Simulation summary

HSE06 with spin-orbit coupling run on monoclinic ZrPo₃Cl₆ in P2, No. 3 finished: Rashba parameter at the valence band maximum (HSE06) = 2.28 eV Å, overall uniaxial spin fraction at the conduction band minimum in HSE06 = 95 %, HSE06+SOC band gap indirectness (E_dir − E_g) = 0.06 eV, overall uniaxial spin fraction at the valence band maximum in HSE06 = 98 %, valley splitting Δ_v of the valence band edge at the HSE06 level = 0.000 meV
HSE06 with spin-orbit coupling run on Cs3Tl(TeO3)2 in Cm finished: Rashba parameter at the valence band maximum (HSE06) = 0.16 eV Å, overall uniaxial spin fraction at the conduction band minimum in HSE06 = 96 %, HSE06+SOC band gap indirectness (E_dir − E_g) = 0.00 eV, overall uniaxial spin fraction at the valence band maximum in HSE06 = 57 %, valley splitting Δ_v of the valence band edge at the HSE06 level = 0.000 meV
HSE06 with spin-orbit coupling run on rhombohedral Sb₂TeSe₂ in R3m, No. 160 finished: Rashba parameter at the valence band maximum (HSE06) = 2.07 eV Å, overall uniaxial spin fraction at the conduction band minimum in HSE06 = 50 %, HSE06+SOC band gap indirectness (E_dir − E_g) = 0.00 eV, overall uniaxial spin fraction at the valence band maximum in HSE06 = 50 %, valley splitting Δ_v of the valence band edge at the HSE06 level = 0.000 meV
HSE06 with spin-orbit coupling run on rhombohedral TlGeI₃ in R3m, No. 160 finished: Rashba parameter at the valence band maximum (HSE06) = 0.44 eV Å, overall uniaxial spin fraction at the conduction band minimum in HSE06 = 50 %, HSE06+SOC band gap indirectness (E_dir − E_g) = 0.02 eV, overall uniaxial spin fraction at the valence band maximum in HSE06 = 50 %, valley splitting Δ_v of the valence band edge at the HSE06 level = 0.000 meV
HSE06 with spin-orbit coupling run on rhombohedral InSe (indium(II) selenide) in R3m, No. 160 finished: Rashba parameter at the valence band maximum (HSE06) = 0.09 eV Å, overall uniaxial spin fraction at the conduction band minimum in HSE06 = 50 %, HSE06+SOC band gap indirectness (E_dir − E_g) = 0.00 eV, overall uniaxial spin fraction at the valence band maximum in HSE06 = 50 %, valley splitting Δ_v of the valence band edge at the HSE06 level = 0.000 meV
HSE06 with spin-orbit coupling run on orthorhombic AgHg₂Te₂I in Imm2, No. 44 finished: Rashba parameter at the valence band maximum (HSE06) = 1.37 eV Å, overall uniaxial spin fraction at the conduction band minimum in HSE06 = 50 %, HSE06+SOC band gap indirectness (E_dir − E_g) = 0.02 eV, overall uniaxial spin fraction at the valence band maximum in HSE06 = 51 %, valley splitting Δ_v of the valence band edge at the HSE06 level = 0.000 meV
HSE06 with spin-orbit coupling run on rhombohedral ordered BiInTe₀.₅Se₂.₅ in R3m, No. 160 finished: Rashba parameter at the valence band maximum (HSE06) = 1.78 eV Å, overall uniaxial spin fraction at the conduction band minimum in HSE06 = 50 %, HSE06+SOC band gap indirectness (E_dir − E_g) = 0.02 eV, overall uniaxial spin fraction at the valence band maximum in HSE06 = 50 %, valley splitting Δ_v of the valence band edge at the HSE06 level = 0.000 meV
HSE06 with spin-orbit coupling run on rhombohedral ordered BiIn₀.₅Al₀.₅Se₃ in R3m, No. 160 finished: Rashba parameter at the valence band maximum (HSE06) = 1.30 eV Å, overall uniaxial spin fraction at the conduction band minimum in HSE06 = 50 %, HSE06+SOC band gap indirectness (E_dir − E_g) = 0.01 eV, overall uniaxial spin fraction at the valence band maximum in HSE06 = 50 %, valley splitting Δ_v of the valence band edge at the HSE06 level = 0.000 meV
HSE06 with spin-orbit coupling run on cubic KNaPb₂O₃ in P2₁3, No. 198 finished: Rashba parameter at the valence band maximum (HSE06) = 0.32 eV Å, overall uniaxial spin fraction at the conduction band minimum in HSE06 = 33 %, HSE06+SOC band gap indirectness (E_dir − E_g) = 0.02 eV, overall uniaxial spin fraction at the valence band maximum in HSE06 = 33 %, valley splitting Δ_v of the valence band edge at the HSE06 level = 0.000 meV
HSE06 with spin-orbit coupling run on Cs2Pb2O3 in I213 finished: Rashba parameter at the valence band maximum (HSE06) = 0.06 eV Å, overall uniaxial spin fraction at the conduction band minimum in HSE06 = 33 %, HSE06+SOC band gap indirectness (E_dir − E_g) = 0.00 eV, overall uniaxial spin fraction at the valence band maximum in HSE06 = 33 %, valley splitting Δ_v of the valence band edge at the HSE06 level = 0.000 meV
HSE06 with spin-orbit coupling run on monoclinic TlGeIBr₂ in Cm, No. 8 finished: Rashba parameter at the valence band maximum (HSE06) = 0.31 eV Å, overall uniaxial spin fraction at the conduction band minimum in HSE06 = 54 %, HSE06+SOC band gap indirectness (E_dir − E_g) = 0.04 eV, overall uniaxial spin fraction at the valence band maximum in HSE06 = 53 %, valley splitting Δ_v of the valence band edge at the HSE06 level = 0.000 meV